Simulation summary

We ran PBEsol on rescaled r²SCAN geometries on an excess nitrogen atom in a-Ta<sub>4</sub>N<sub>5</sub> (in one cell, at the highest saddle of the easiest endless path, with nearby atoms N 1.39, Ta 2.03, Ta 2.07, Ta 2.41 Å away, without zero-point energy) (remark: not checked against measurements; an unconverged hop may be higher; exchange with the host's own atoms wasn't searched, and may be easier; for H in metallic glasses such barriers are mostly above the measured ones; a learned potential made the glass) and found that its permeation activation energy (per atom, referenced to gas-phase N<sub>2</sub>) is 1.42 eV and its activation energy for diffusion is 3.43 eV. When an excess nitrogen atom in a-Ru<sub>50</sub>Ta<sub>50</sub> (in one cell, at the highest saddle of the easiest endless path, with nearby atoms Ta 2.01, Ru 2.02, Ta 2.03, Ta 2.31 Å away, without zero-point energy) is calculated with PBEsol on rescaled r²SCAN geometries (remark: not checked against measurements; for H in metallic glasses such barriers are mostly above the measured ones; a learned potential made the glass), the permeation activation energy (per atom, referenced to gas-phase N<sub>2</sub>) is -0.30 eV and the activation energy for diffusion is 1.87 eV.